Simulation summary

According to r²SCAN+rVV10, Se4SnZr (#36) has a hole density of states mass of 0.74 m_e, an effective density of valence states at 300 K of 1.6e+19 per cm³ and a distance to the next valence band of 0.62 eV. At the r²SCAN level, C2GaTi4Zn (#187) shows a plasma frequency of 4.04 eV, a rms Fermi velocity of 4.47 ×10⁵ m/s, a resistivity times mean free path of 14.2 ×10⁻¹⁶ Ω m², a lowest plasma frequency of 1.69 eV, a highest plasma frequency of 4.80 eV and a resistivity times mean free path along best axis of 10.3 ×10⁻¹⁶ Ω m². At the r²SCAN level, Co7La3Pt2 (#166) shows a states at Fermi level with spin-orbit coupling of 0.35 per eV per atom and a cohesive energy with spin-orbit coupling of 4.68 eV/atom. According to r²SCAN shifted to the HSE06 gap, In2Na2S6Zr (#12) has a refractive index at long wavelengths of 2.45, an electronic permittivity of 6.01, a refractive index at 589 nm of 2.71, a birefringence at long wavelengths of 0.264, a birefringence at 589 nm of 0.452 and an onset of direct absorption at 1 per μm of 2.42 eV.